First-principles data

Q: What does PBEsol on rescaled r²SCAN geometries give for cleavage through a sheet of In on Cu sites in the (111) plane of Cu (Fm-3m) (18.09 In per nm² or 1 per primitive cell of the plane, neutral cell, cut between atomic planes 2.06 Å apart) (remark: not checked against measurements)?
A: The change in the work of rigid separation from the pure host value, per indium atom is -0.64 eV, the peak cohesive stress in unrelaxed cleavage, approximated by the stress at r2SCAN's peak-stress opening is 9.26 GPa and the relative change in peak traction compared with the pure crystal, estimated at the r2SCAN peak opening is -60.9 %.